Rh(111) on top of MgF2(110) was studied in r²SCAN+rVV10, where its vertical distance across the interface equals 2.21 Å.
the HgI2/ZrSe3 vdW heterojunction was studied in HSE06 with r²SCAN's spin-orbit shift, where its computed bandgap of the bottom layer equals 1.22 eV and its computed bandgap of the top layer equals 2.56 eV.
SrTiO3(100) covered by Pd(100) was studied in r²SCAN+rVV10, where its minimum distance across the interface d_min equals 2.15 Å and its interface dipole potential equals 0.692 eV.
SnS(100) on top of Si(110), coincidence cell 3 was studied in r²SCAN+rVV10 with HSE06 band edges, where its ΔE_v (film relative to the substrate) equals -0.114 eV and its ΔE_c (film relative to the substrate) equals -0.00113 eV.
Within r²SCAN+rVV10, P63/mmc WSe2(0001) on P63/mmc BaNiO3(10-10) is found to have a W_sep of 0.354 J/m^2, a minimum distance across the interface d_min of 3.42 Å and an interface dipole potential of 0.367 eV.
Cr2AlC(0001) covered by W2B(101) was studied in r²SCAN+rVV10, where its W_sep equals 5.46 J/m^2, its minimum distance across the interface d_min equals 2.15 Å and its contact potential difference V_CPD equals -0.290 eV.
Within r²SCAN+rVV10 with HSE06 band edges, P4/nmm SrHBr(001) on P63/mmc WSe2(0001) is found to have a ΔE_v (film relative to the substrate) of -1.99 eV and a ΔE_c (film relative to the substrate) of 1.37 eV.
Al6Ge5(10-11) covered by TiO2(112) [I4_1/amd], coincidence cell 2 was studied in r²SCAN+rVV10, where its minimum distance across the interface d_min equals 1.76 Å and its interface dipole potential equals 0.889 eV.
SrTiO3(100) covered by KMgH3(100) was studied in r²SCAN+rVV10, where its minimum distance across the interface d_min equals 1.90 Å.
Within r²SCAN+rVV10 with HSE06 band edges, Fm-3m GeTe(110) on Fd-3m Ge(110), fit 2 is found to have a ΔE_v (film relative to the substrate) of 0.0986 eV and a ΔE_c (film relative to the substrate) of -0.291 eV.
In0.1875Al0.125Ga0.6875As/In0.6875Al0.125Ga0.1875As0.5P0.5 on GaAs(001) was studied in HSE06+SOC, where its ΔE_c (second layer relative to the first layer) equals -0.0869 eV, its ΔE_v (first layer relative to the second layer) equals 0.131 eV, its computed bandgap of the first layer equals 1.23 eV and its computed bandgap of the second layer equals 1.27 eV.
Within r²SCAN+rVV10 with HSE06 band edges, P-3m1 TiS2(0001) on Fm-3m K2SnCl6(111) is found to have a ΔE_v (film relative to the substrate) of 1.53 eV and a ΔE_c (film relative to the substrate) of -1.55 eV.
Within r²SCAN+rVV10, cubic GeTe(110) covered by CuGaTe2(110) is found to have a W_sep of 0.690 J/m^2, a minimum distance across the interface d_min of 2.63 Å and an interface dipole potential of 0.0330 eV.
V3Sn(100) covered by Fe2B(001) was studied in r²SCAN+rVV10, where its W_sep equals 4.64 J/m^2, its minimum distance across the interface d_min equals 2.10 Å and its contact potential difference V_CPD equals 0.917 eV.
Within r²SCAN+rVV10, HfSSe on InSe is found to have an E_b of 12.8 meV/Å², a d_interlayer of 3.48 Å and an interface dipole energy of 0.0443 eV.
Within r²SCAN+rVV10, WSe2(0001) covered by MgAu(110) (remark: this method failed a lab check: work of separation) is found to have a W_sep of 0.536 J/m^2.
Within r²SCAN+rVV10, NbSe2(0001) covered by Na(110) is found to have a W_sep of 1.47 J/m^2, a minimum distance across the interface d_min of 2.67 Å and a contact potential difference V_CPD of -2.83 eV.
P63/m PrBr3(10-11) on P31c Si3N4(10-10) was studied in r²SCAN+rVV10 with HSE06 band edges (remark: 4f levels left out), where its ΔE_v (film relative to the substrate) equals -0.995 eV and its ΔE_c (film relative to the substrate) equals -2.83 eV.
Li(110) covered by TmTl(110) was studied in r²SCAN+rVV10, where its W_sep equals 1.39 J/m^2, its minimum distance across the interface d_min equals 2.75 Å and its contact potential difference V_CPD equals 0.610 eV.
the PtSTe/ZrSe2 vdW heterojunction was studied in r²SCAN+rVV10 (remark: unreliable, as it has next to no gap), where its E_b equals 15.1 meV/Å², its d_interlayer equals 3.58 Å and its interface dipole energy equals -0.283 eV.
Al2TiO5(011) covered by YI3(0001) was studied in r²SCAN+rVV10, where its W_sep equals 0.206 J/m^2, its minimum distance across the interface d_min equals 3.23 Å and its interface dipole potential equals -0.160 eV.
Within r²SCAN+rVV10, ZnSiO3(100) covered by Al(111) (remark: this method failed a lab check: work of separation) is found to have a W_sep of 1.65 J/m^2.
Within r²SCAN with HSE06 band edges, Bi/AlAs(001) (remark: this method failed a lab check: a barrier's change between two contacts on one III–V crystal; this method failed a lab check: a barrier's change between two nitrides or other such compounds on Si or Ge) is found to have an electron Schottky barrier of 0.529 eV and a hole Schottky barrier of 1.46 eV.
Within r²SCAN+rVV10, Co2MnGe(100) covered by Ni3Sn4(001) is found to have a W_sep of 3.87 J/m^2, a minimum distance across the interface d_min of 2.45 Å and a contact potential difference V_CPD of 0.134 eV.